Computed values

ωB97M-V/SMD//B3LYP-D4 with no outer waters gives the aqueous conversion of [Cu(NH2OH)2(H2O)4]²⁺ (octahedral, doublet, ligand bound by 1 O on N and 1 amine N, protonated at O on N and amine N) to [Cu(NH2OH)2(H2O)4]²⁺ (octahedral, doublet, ligand bound by 2 amine N, protonated at O on N ×2) (ligand, in any protonation state: hydroxylamine) (remark: not checked against measurements) a standard Gibbs energy change at 25 °C of 1.2 kJ/mol. PBE0-D3(BJ)/SMD//B3LYP-D4 with no outer waters predicts that the aqueous conversion of [Fe(CN)5(H2O)]³⁻ (octahedral, singlet, ligand bound by 5 C) to [Fe(CN)5]³⁻ (square pyramidal, singlet, ligand bound by 5 C) (balanced by liquid water; ligand, in any protonation state: cyanide) (remark: not checked against measurements; a species may have a lower form) has a standard Gibbs energy change at 25 °C of 18.5 kJ/mol. LC-ωPBE-D3(BJ)/SMD//B3LYP-D4 with no outer waters predicts that the aqueous conversion of [Ru(C10H12N2O8)(H2O)]⁻ (octahedral, doublet, ligand bound by 2 amine N and 3 carboxyl O) to [Ru(C10H12N2O8)(H2O)2]⁻ (octahedral, doublet, ligand bound by 2 amine N and 2 carboxyl O) (balanced by liquid water; ligand, in any protonation state: ethylenediaminetetraacetate) (remark: not checked against measurements) has a standard Gibbs energy change at 25 °C of 35.2 kJ/mol. ωB97M-V/SMD//B3LYP-D4 with no outer waters predicts that the aqueous conversion of [Ru(P2O7)(H2O)4]⁻ (octahedral, doublet, ligand bound by 2 phosphoryl O) to [Ru(H2P2O7)(OH)2(H2O)2]⁻ (octahedral, doublet, ligand bound by 2 phosphoryl O, protonated at phosphoryl O ×2) (balanced by liquid water; ligand, in any protonation state: pyrophosphate) (remark: not checked against measurements) has a standard Gibbs energy change at 25 °C of 2.4 kJ/mol.